Calculated properties

Q: What does SOGGA give for the (110) surface of Cu2HfS3 [C2/m] (3.6 Å film) (remark: doubtful: it includes the strain energy of another functional's geometry)?
A: The surface energy σ is 0.54 J/m2.

Task: estimate the DD-r2SCANH result for Sc2CrO6 [#121].
Answer: computed Eg 3.56 eV

Q: What does r²SCAN give for neutral Sn on the Te site (next to 3 Sn) in SnMoTe4 [#187] (pure-element reservoirs, 24-atom supercell) (remark: doubtful: it includes the strain energy of another functional's geometry)?
A: The E_f is -0.19 eV.

Q: What does r²SCAN give for the (11-20) facet of Ba2CaAu [#160] (film 6.7 angstroms in thickness)?
A: The surface energy σ is 0.44 J/m2.

Q: What does r²SCAN give for a neutral Si vacancy in BaMgSi [Pnma] (24-atom cell, from the pure elements)?
A: The E_f is 2.16 eV.

Task: estimate the optPBE-vdW result for the (0 1 0) facet of Ti2Pd3 [#63] (film 7.0 angstroms in thickness) (remark: doubtful: it includes the strain energy of another functional's geometry).
Answer: surface energy σ 1.66 J/m2

Task: estimate the PBEsol result for Mn2Pt5Zn [Pbam].
Answer: aggregate compressional wave velocity VP 4.545 km s⁻¹, vt (polycrystal) 2.322 km s⁻¹ and Debye temperature ΘD from the average sound velocity 318.8 K

Task: estimate the SevenNet-l3i5+D3(BJ) (machine-learned potential) result for In4Al4As5PSb2 [#1].
Answer: average volume per atom 26.6 Å^3/atom

Q: What does HSE06 give for the (1 0 0) facet of FeIrB [#43] (film 8.4 angstroms in thickness)?
A: The WF is 4.88 eV.

Q: What does HSE06 give for the (110) surface of Hf3ZrFe4 [P4/mmm] (11.0 Å film)?
A: The computed Eg is 0.00 eV.

Q: What does r2SCAN+SOC give for a neutral Y-site vacancy in Y3AgIn5 [#157] (pure-element reservoirs, 27-atom supercell) (remark: doubtful: it includes the strain energy of another functional's geometry)?
A: The E_f is 2.42 eV.

Task: estimate the LDA result for neutral Cr on the Zr site in CrTiZrN3 [#107] (30-atom supercell).
Answer: density of states N(E) averaged over approximately EF ± 0.4 eV 0.409 states/eV per atom, spin polarization near the Fermi level -0.55 %, total magnetization of the cell 14.06 μ_B and maximum local spin moment 2.374 μ_B

Task: estimate the PBEsol result for InGa4AsSb4 [#8].
Answer: Debye temperature ΘD from the average sound velocity 248.9 K

Q: What does r2SCAN+D3(BJ) give for the (0 0 1) facet of Y3Zn2Si4 [#12] (film 15.7 angstroms in thickness)?
A: The density of states N(E) averaged over approximately EF ± 0.2 eV is 0.327 states/eV per atom.

Task: estimate the HSE06 result for a substitutional As impurity at the O site in 2H-CuAlO2 (substituted fraction x = 1/16).
Answer: computed largest energy gap near the Fermi level 1.142 eV, computed energy gap between occupied and unoccupied states 0.000 eV, total magnetization of the cell 1 μ_B and maximum local spin moment 0.232 μ_B

Task: estimate the PBEsol result for neutral Sc on the Rh site (14-fold site) in Sc3Rh4Cu [#166] (32-atom supercell).
Answer: density of states N(E) averaged over approximately EF ± 0.4 eV 0.431 states/eV per atom

Task: estimate the r²SCAN result for the (0 1 0) facet of ScAgF4 [#14] (film 5.2 angstroms in thickness).
Answer: electron affinity (EA) 3.12 eV

Q: What does PET-MAD-S 1.6 (machine-learned potential) give for LiAg4Cu [Amm2]?
A: The formation energy is 0.01 eV/atom.

Task: estimate the HSE06 result for a neutral interstitial O atom in NiAuZn6 [#123] (32-atom supercell).
Answer: density of states N(E) averaged over approximately EF ± 0.4 eV 0.223 states/eV per atom

Q: What does r2SCAN+SOC give for the (10-10) facet of Ca6PdBi2 [#189] (film 21.7 angstroms in thickness)?
A: The WF is 2.83 eV.

Task: estimate the HSE06 result for a substitutional Bi impurity at the Sn site in Ba5Al5Sn [#187] (substituted fraction x = 1/4).
Answer: substitution energy E_sub -0.92 eV

Task: estimate the HSE06 result for Ca6S5 [#12].
Answer: formation energy -2.08 eV/atom

Q: What does HSE06 give for GeO2 [#46]?
A: The computed largest energy gap near the Fermi level is 5.660 eV and the computed energy gap between occupied and unoccupied states is 5.660 eV.
Experimentally, GeO2 (rutile, P42/mnm) has an optical gap of 5.35 eV (direct-allowed transition).

Task: estimate the LDA result for the (101) surface of Mn2Al [I4/mmm] (10.5 Å film) (remark: doubtful).
Answer: WF 4.42 eV

Task: estimate the r²SCAN result for Zr4Pt4SiGe3 [Pm].
Answer: formation energy -1.12 eV/atom

Task: estimate the r2SCAN-L result for the neutral Pd self-interstitial in Pd6S [#163] (42-atom supercell).
Answer: density of states N(E) averaged over approximately EF ± 0.4 eV 0.682 states/eV per atom

Q: What does HSE12s give for the (100) surface of HfAu4Ga [Cmmm] (7.3 Å film)?
A: The WF is 4.80 eV.

Task: estimate the r²SCAN result for the (010) surface of Ca2ZrO4 [Pbam] (4.9 Å film).
Answer: E_vac − E_VBM 5.06 eV

Q: What does PBEsol+DMFT give for TiSi [Cmcm]?
A: The highest long-lived on-site d-electron moment in the paramagnetic (PM) phase is 0.070 μ_B, the largest instantaneous d-shell magnetic moment is 1.641 μ_B and the mass enhancement m*/m is 1.143.

Q: What does HSE06 give for the (010) surface of BiIn3Se6 [P21/m] (6.2 Å film)?
A: The computed Eg is 1.29 eV.

Task: estimate the vdW-DF2 result for the (0001) surface of V4Mo [R-3m] (13.0 Å film).
Answer: WF 3.51 eV

Q: What does r2SCAN+D3(BJ) give for Y5Te [P4/mmm]?
A: The density of states N(E) averaged over approximately EF ± 0.2 eV is 1.472 states/eV per atom.